{"formula": "Ru(0001) (clean surface)", "case": "reaction [C2H5O]* + MoCl5 → Cl* + [C2H5O]MoCl4 at a full inhibitor layer of ethanol (bound by EtOH → C2H5O* + ½ H2; 5.7 per nm²), surface cell area 1.57 nm²", "xc": "r²SCAN+rVV10", "remark": "not checked against measurements; the separated products may be too high", "energy of the separated products relative to the separated reactants [eV]": -0.60}